monoclinic As4 S4 in C2/c, monoclinic, (021) facet | r²SCAN | E_vac − E_VBM 5.81 eV
tetragonal scandium silver silicide (Sc₂AgSi₂) in P4/mbm, tetragonal | r²SCAN | volumetric mass density 4.74 g/cm³ | ΔE vs. competing phases 34 meV atom⁻¹ | E_coh per atom 4.71 eV/atom | electronic density of states at the Fermi level N(EF) 0.51 per eV per atom
G-phase Hf₆Co₇Al₁₆, (100) facet | r2SCAN+rVV10 | surface formation energy 2.40 J/m²
monoclinic Ba1 O4 in C2/c, monoclinic | r²SCAN (remark: the magnetic order is undecided) | largest local moment 0.42 Bohr magnetons | spontaneous magnetization 0.32 T | absolute spin polarisation at the Fermi level 100 % | energy by which FM order is favored over the best competing order 3 meV per magnetic atom
tetragonal Ba1 Cd1 F1 P1 in P4/nmm, tetragonal | HSE06 (remark: or more) | largest principal hole effective mass (HSE06) 50 m_0
PdCuGe24Si32P6 in P1 | r²SCAN (remark: the magnetic order is undecided) | net magnetization 0.01 Bohr magnetons per atom
Au5InSi in P4/mmm | r²SCAN | computed band gap Eg 0.00 eV
LiVSi₂O₆ pyroxene | r2SCAN+U | formation energy -2.90 eV/atom
orthorhombic zirconium zinc nitride (Zr₂ZnN) in Cmcm, orthorhombic, neutral nitrogen vacancy defect | r²SCAN | change in net magnetic moment per vacancy 0.00 Bohr magnetons
Hg2In2Te in R-3m | r2SCAN+rVV10 | formation energy of the most stable exchange antisite pair 0.27 eV
CaZn11Ti24O60 in Imm2 | r²SCAN | formation energy -2.84 eV/atom
Bi2Si3O9 in P63/m | HSE06 | computed lowest direct bandgap 5.27 eV | computed band gap in the presence of spin-orbit coupling 4.97 eV | volumetric mass density 5.45 g/cm³ | ΔE vs. competing phases 6 meV atom⁻¹
Pb15CrS48 in Cm | HSE06 | computed lowest direct bandgap 1.16 eV
orthorhombic C1 Li1 N1 S1 in Pnma, orthorhombic | HSE06 | net magnetization 0.00 Bohr magnetons per atom
cubic zirconium lead carbide (Zr₃PbC) in Pm-3m, cubic | r2SCAN+rVV10 | volume per atom 19.1 A^3/atom
KBiF6 in P42/mcm | r2SCAN+rVV10 | computed band gap Eg 3.82 eV